- KBiTi2O6 (Amm2): r2SCAN+rVV10 crystal density 6.01 g/cm³, E_compound − E_competing phases -14 meV per atom, cohesive energy Ec 5.77 eV/atom; vs measured: K0.5Bi0.5TiO3 (alloy, tetragonal, P4mm): density = 5.77 g/cm³ (ceramic, 298 K, X-ray density, powder XRD Rietveld)
- NiFeF6 (P4/mmm): r2SCAN+U crystal density 3.49 g/cm³, E_compound − E_competing phases 61 meV per atom, density of states at the Fermi energy 0.15 per eV per atom